Computed values

r2SCAN run on nickel monoaluminide (NiAl) (Pm-3m), freestanding 2.33-nm-diameter nanowire oriented along the [100] direction, 104 atoms per unit cell, composition Al52Ni52, T = 300 K, transport along the wire axis (remark: not checked against measurements) finished: ballistic conductance (Fermi level shifted by -0.2 eV) = 43.6 G₀, ballistic conductance (Fermi level shifted by -0.1 eV) = 43.1 G₀, ballistic conductance (Fermi level shifted by +0.1 eV) = 41.1 G₀, ballistic conductance (Fermi level shifted by +0.2 eV) = 41.8 G₀